crystal; symmetry; system; theory; remark; result
ZnS; F-43m; intrinsic-type stacking fault on the (111) plane, 2% in-plane biaxial tension (strain); LDA on r2SCAN geometries; not checked against measurements; fault energy per unit area 22.8 mJ/m²
ZnInGaO4; R3m; Zn-site Au, ordered approximant, net defect charge +1 e; PBEsol; its small supercell probably lowers the symmetry; "nearest-neighbor Au–O distance 2.02 angstrom; radial force constant of the shortest Au–O pair 11.9 eV/Å²; distance from Au to each of its 2nd to 4th closest O neighbours 2.04 angstrom; radial force constant kr between Au and each of the 2nd to 4th closest neighbouring O atoms 10.4 eV/Å²; distance between Au and its 5th closest O neighbour 2.49 angstrom; k_stretch(Au–O) for the 5th nearest O 1.2 eV/Å²"
the gas-phase ion-pair formation e⁻ + B(vinyl)3 → B(vinyl)2⁺ + C2H3⁻ + e⁻; -; -; ωB97M-V//ωB97X-D3(BJ); not checked against measurements; thermodynamic threshold energy at 0 K 10.07 eV
net reaction MoCl4(gas) + 4 SiH(CH3)3(gas) → Mo(solid) + 4 SiCl(CH3)3(gas) + 2 H2(gas); -; -; ωB97M(2) with measured sublimation enthalpies; the same calculation in ωB97M-V missed its lab check; reaction enthalpy at 298 K -4.51 eV